Simulation summary

HSE06 run on AlMgLa₃BaO₈ (space group Amm2, No. 38) finished: calculated least direct gap = 4.16 eV, calculated band gap with spin-orbit coupling = 4.02 eV, density = 6.44 g/cm³, energy above competing phases = 50 meV/atom
HSE06 run on Cs₂AsTe₃ (space group P2₁/c, No. 14) finished: calculated least direct gap = 1.62 eV, density = 4.47 g/cm³, energy above competing phases = 2 meV/atom
HSE06 run on PaLi₃S₄ (space group P2/c, No. 13) finished: calculated least direct gap = 2.83 eV
HSE06 run on CuAu-type InCuS₂ finished: calculated least direct gap = 1.13 eV, calculated band gap with spin-orbit coupling = 1.12 eV; vs expt.: InCuS2 (I-42d): band gap 1.53 eV (bulk); InCuS2 (chalcopyrite, I-42d): band gap 1.53 eV